Simulation summary

LaV2O6(IO3) (space group No. 57), Ni-on-vanadium substitution, Wyckoff site 4c, atomic coordinates 0.47, 0.25, 0
functional: DFT-HSE06
trap level E_t − E_v (2-/3-): 2.73 eV
trap depth E_c − E_t (2-/3-): 1.22 eV